According to DD-RSH-CAM, interstitial Si in wurtzite GaN (P63mc) has a Si–N nearest-neighbour bond length for charge +4 of 1.71 Å, a Si–N nearest-neighbour bond length for charge +2 of 1.80 Å and a Si–N nearest-neighbour bond length for charge 0 of 1.63 Å.
According to HSE06 hybrid DFT, a Si dopant on an In site in wurtzite InN has a Si–N nearest-neighbour bond length for charge +1 of 1.81 Å and a Si displacement from the ideal lattice site, charge state +1 of 0.01 Å.
At the DD-RSH-CAM level, a Si interstitial defect in wurtzite AlN shows a Si–N nearest-neighbour bond length for charge +2 of 1.77 Å, a Si–N nearest-neighbour bond length for charge 0 of 1.66 Å, a Si–N nearest-neighbour bond length for charge -1 of 1.71 Å and a Si–N nearest-neighbour bond length for charge -2 of 1.79 Å.
At the DD-RSH-CAM level, interstitial Si in h-BN (P63/mmc) shows a Si–N nearest-neighbour bond length for charge +4 of 1.75 Å, a Si–N nearest-neighbour bond length for charge +2 of 1.96 Å, a Si–B nearest-neighbour bond length for charge +1 of 2.14 Å, a Si–N nearest-neighbour bond length for charge 0 of 1.96 Å, a Si–N nearest-neighbour bond length for charge -1 of 1.95 Å and a Si–B nearest-neighbour bond length for charge -2 of 1.96 Å.